{"compound": "tin atom replacing iridium at the Σ3 [1-10](112) symmetric tilt grain boundary in IrAl of CsCl type", "system": "most stable site, one solute atom per 0.88 nm²", "method": "r2SCAN", "nearest Ir neighbour distance from the Sn solute [Å]": 2.61, "nearest Al neighbour distance from the Sn solute [Å]": 2.73, "Bader charge of solute Sn [e]": -0.04, "Voronoi atomic volume of segregated Sn [Å3]": 15.4}